First-principles data

a-InZnO (In:Zn = 1:5), Zn atom (bonded to 4 O; 2.59 Å from the defect) at interstitial H (charge -1; as a hydroxyl; nearest metals Zn at 2.5 Å, Zn at 2.6 Å, Zn at 2.6 Å, Zn at 2.7 Å and In at 2.7 Å)
functional: LAK on r2SCAN geometries
remark: such values missed their lab check; a learned potential made the glass; it may ionize in a larger cell; metals trap two of the electrons, and in HSE06 such forms are almost never as stable as charge +1; includes a lasting rearrangement of the glass
⁶⁷Zn quadrupole coupling C_Q (eQV_zz/h): 20.3 MHz